First-principles data

Task: estimate the r2SCAN+U result for V4Mo2O13 in C2/m, No. 12.
Answer: largest atomic moment 0.95 μB, magnetisation 0.30 T, size of the spin polarisation at Fermi level 100 % and lead of parallel spins over the best other order 10 meV per magnetic atom

Task: estimate the r²SCAN result for HfMoSi in P-62m.
Answer: largest atomic moment 0.39 μB, magnetisation 0.14 T, size of the spin polarisation at Fermi level 29 % and lead of parallel spins over the best other order 7 meV per magnetic atom

Q: What does r2SCAN+U give for Mg7CrMo16O32 in I222, No. 23 (remark: the magnetic order is undecided)?
A: The largest atomic moment is 3.09 μB, the magnetisation is 0.00 T and the lead of parallel spins over the best other order is -201 meV per magnetic atom.

Task: estimate the r²SCAN result for FeN2 in Pnnm.
Answer: largest atomic moment 1.83 μB, magnetisation 0.91 T, size of the spin polarisation at Fermi level 33 % and lead of parallel spins over the best other order 21 meV per magnetic atom

Task: estimate the HSEsol result for CrCu3Si8P12 in P1, No. 1.
Answer: largest atomic moment 3.44 μB, magnetisation 0.00 T and lead of parallel spins over the best other order -29 meV per magnetic atom

Q: What does r²SCAN give for pyrochlore Y2Cr2O7?
A: The largest atomic moment is 1.78 μB, the magnetisation is 0.38 T, the size of the spin polarisation at Fermi level is 100 % and the lead of parallel spins over the best other order is 38.9 meV per magnetic atom.

Task: estimate the r²SCAN result for GdCoGa2 in Cmcm, No. 63 (remark: the magnetic order is undecided).
Answer: largest atomic moment 7.13 μB, magnetisation 1.22 T and size of the spin polarisation at Fermi level 23 %

Q: What does r²SCAN give for V16OSe15 in Fmm2, No. 42?
A: The largest atomic moment is 2.36 μB, the magnetisation is 0.00 T and the lead of parallel spins over the best other order is -249 meV per magnetic atom.